First-principles data

When AlTh3Br3 (Pm-3m) is calculated with DFT-PBEsol, the net magnetic moment μ is 0.00 μ_B/atom.
We ran DFT (r2SCAN) on SnCl₃ (R3̄) and found that its net magnetic moment μ is 0.00 μ_B/atom.